According to HSE06 (relaxed in HSE06), the molecular O2 interstitial defect in a-InGaZnO4 cooled at a rate of 270 K ps⁻¹ (cavity-adjacent position occupied in the 0 charge state by spin-triplet O2, both O atoms uncoordinated by metal, εF at the CBM, chemical potential taken from O2 gas) (remark: a learned potential made the glass; not checked against measurements, and a related check on crystals missed; without dispersion; one site in one model) has a charged-state formation energy (q = 0) of 0.86 eV.
According to optB88-vdW//rev-vdW-DF2, Ti(CH3)Cp2 adsorbed on Al-terminated Al3Ti(110) (remark: the same calculation in rev-vdW-DF2 missed its lab check) has a formation energy (reference species: Ti(s), CH4(g), H2(g)) of 9.73 eV.
At the optB88-vdW//rev-vdW-DF2 level, OSiO adsorbed on Al-terminated Al3Ta(110) (remark: the same calculation in rev-vdW-DF2 missed its lab check) shows an E_f [H2O(g)/SiH4(g)/H2(g) reference] of -3.20 eV.
According to RPBE//rev-vdW-DF2, Ru(cyclo[CH2CHCHCHCHCH]) adsorbed on Ru(0001) precovered with 9.8 O per nm² (slab cell with a surface area of 1.02 nm²) (remark: the same calculation in rev-vdW-DF2 missed its lab check on clean surfaces) has a formation energy (reference species: Ru(s), CH4(g), H2(g)) of 7.95 eV.
At the RPBE//rev-vdW-DF2 level, TaCl2/ε-TaN(10-11) (N-terminated surface) (remark: the same calculation in rev-vdW-DF2 missed its lab check) shows a formation energy (reference species: Ta(s), HCl(g), H2(g)) of -2.87 eV.
At the RPBE//rev-vdW-DF2 level, cyclo[BBB] adsorbed on Mo(110) (remark: the same calculation in rev-vdW-DF2 missed its lab check) shows a formation energy relative to BH3(g) and H2(g) of -2.33 eV.
According to HISS, oxygen vacancy near the a-HfO2/a-InGaZn4O7 interface (a-InGaZn4O7 side, 4.0 Å from interface 1, local coordination 1 In + 3 Zn, Fermi level at the valence band maximum of a-InGaZn4O7, O2 molecule reference) (remark: one site in one model; not converged with the cell's size; not checked against measurements) has a ΔHf (q = 0) of 3.62 eV.
According to RPBE//rev-vdW-DF2, BC adsorbed on Ir(111) (remark: the same calculation in rev-vdW-DF2 missed its lab check) has an E_f [BH3(g)/CH4(g)/H2(g) reference] of 0.86 eV.
According to HISS, O_i near the a-HfO2/a-SiO2 interface (2.2 Å into the amorphous SiO2 from interface 2, bonded to 1 O + 1 Si at charge 0, bonded to 1 Hf + 1 Si at charge -2, Fermi level at the VBM of amorphous HfO2, against O2 molecules) (remark: one site in one model; not checked against measurements) has a ΔHf (q = 0) of 1.03 eV.
According to RPBE//rev-vdW-DF2, adsorbed CH3N(C)CH3 on Al/Ni-terminated NiAl(110) (remark: the same calculation in rev-vdW-DF2 missed its lab check) has an E_f [CH4(g)/NH3(g)/H2(g) reference] of 4.46 eV.
At the HISS level, oxygen interstitial (O_i) in amorphous In-Ga oxide with In:Ga = 3:1 (at a site where it rests at charge 0 as a peroxide ion, with O bonded to In at 2.11 Å, In at 2.13 Å, and O bonded to In at 2.12 Å, Ga at 2.14 Å, Fermi level at the conduction band minimum, against ½O2) (remark: a learned potential made the glass; not checked against measurements, and a related check on crystals missed; one site in one model) shows a charged-state formation energy (q = -2) of -1.10 eV.
At the rev-vdW-DF2 level, Ir(cyclo[C(CHCH3)CHCHCHCH])(cod) adsorbed on Al/Ir-terminated IrAl(110) (cod: 1,5-cyclooctadiene) (remark: this method missed its lab check) shows a formation energy (reference species: Ir(s), CH4(g), H2(g)) of 13.60 eV.
According to DFT (r2SCAN), the N_O defect in a-In-Zn-O (In/Zn = 1/1) (O site, d(O–Zn) = 1.86, 1.88 Å and d(O–In) = 2.07 Å in the pristine structure, EF = E_CBM, chemical potentials from ½N2 and ½O2) (remark: a learned potential made the glass; not checked against measurements, and a related check on crystals missed; one site in one model) has a charged-state formation energy (q = +1) of 4.99 eV and a charged-state formation energy (q = -1) of 4.34 eV.
According to r2SCAN+rVV10//rev-vdW-DF2, adsorbed CNH2 on Cu(111) (remark: the same calculation in rev-vdW-DF2 missed its lab check) has an E_f [CH4(g)/NH3(g)/H2(g) reference] of 2.45 eV.
At the rev-vdW-DF2 level, CH2C adsorbed on Si-terminated ZrSi2(021) (axes c < a < b) (remark: this method missed its lab check) shows a formation energy relative to CH4(g) and H2(g) of 2.18 eV.
At the optB88-vdW//rev-vdW-DF2 level, CH2C adspecies on the Si termination of Mo3Si(110) (remark: the same calculation in rev-vdW-DF2 missed its lab check) shows a formation energy relative to CH4(g) and H2(g) of 2.15 eV.